First-principles data

Within r²SCAN molecular dynamics, one impact of a neutral 5 eV H atom on clean m-HfO$_2$($\bar{1}$11) (perpendicular impact, aimed 0.80 Å laterally from an O atom lying 1.2 Å beneath the top and 1.59 Å from a Hf atom 1.2 Å beneath the top, 0 K slab) (remark: the total energy wasn't well conserved; one trajectory, not a mean) is found to have a total kinetic energy of the atoms remaining at the end of the 241 fs trajectory of 1.74 eV, a ΔPE at the last time step (241 fs) of 2.39 eV and a final energy loss to the surrounding solid through damping after 241 fs of 0.64 eV.
Within r²SCAN molecular dynamics, one impact of a neutral 25 eV Ne atom on reconstructed β-Si$_3$N$_4$(0001) surface, free of adsorbates (normal incidence, aimed 0.1 Å from the highest Si atom, along a line passing 0.10 Å from Si 0.6 Å below the top and 1.66 Å from N at the top, slab at 0 K) (remark: one trajectory, not a mean) is found to have a total kinetic energy of the atoms remaining at the end of the 191 fs trajectory of 4.96 eV, a ΔPE at the last time step (191 fs) of 6.22 eV and a final energy loss to the surrounding solid through damping after 191 fs of 9.04 eV.
Within r²SCAN molecular dynamics, one impact of a neutral 25 eV Kr atom on clean (110) surface of tungsten (θ$_i$ = 0° from the normal, aim point 0.1 Å off the topmost W, impact parameter b = 0.10 Å (top W) and 1.48 Å (W, 2.1 Å deep), T$_{slab}$ = 0 K) (remark: one trajectory, not a mean) is found to have a total kinetic energy of the atoms remaining at the end of the 368 fs trajectory of 6.51 eV, a ΔPE at the last time step (368 fs) of 7.57 eV and a final energy loss to the surrounding solid through damping after 368 fs of 5.04 eV.
Within r²SCAN molecular dynamics, one impact of a neutral 25 eV Ne atom on Si(100)-(2×1), with one Br on each dimer atom (incident along the normal, on a line that passes 0.93 Å from Br 2.1 Å above the top and 0.70 Å from Si at the top, slab at 0 K) (remark: one trajectory, not a mean) is found to have a total kinetic energy of the atoms remaining at the end of the 616 fs trajectory of 3.40 eV, a ΔPE at the last time step (616 fs) of 7.46 eV and a final energy loss to the surrounding solid through damping after 616 fs of 7.80 eV.
One impact of a neutral 25 eV Ar atom on substrate-free graphene (θ = 0°, trajectory passing 0.76 Å from one outermost C and 0.86 Å from a second outermost C, substrate at 0 K) was studied in r²SCAN molecular dynamics (remark: one trajectory, not a mean), where its total kinetic energy of the atoms remaining at the end of the 172 fs trajectory equals 6.32 eV, its ΔPE at the last time step (172 fs) equals 14.92 eV and its final energy loss to the surrounding solid through damping after 172 fs equals 2.55 eV.